Compound, System, Functional, Result
second transition state in the aqueous cleavage of the Si-As bond of SiH2(OH)-AsH2 (a cluster model of arsenic-doped silicon) by NH2O⁻, "3 further explicit waters, etchant at 1 mol/L, associative path; at this point: Si-As breaks", B3LYP-D4/C-PCM, Si–As distance to the leaving group 3.120 Å; magnitude of the imaginary wavenumber 73 cm^-1
second intermediate in the aqueous oxidation of the Si-As bond of SiH2(OH)-AsH2 (a cluster model of arsenic-doped silicon) by H2O2 with HCl, "3 further explicit waters, etchant at 1 mol/L, its parts already together, multistep oxidation; at this point: adduct", B3LYP-D4/C-PCM, Si–As distance to the leaving group 2.386 Å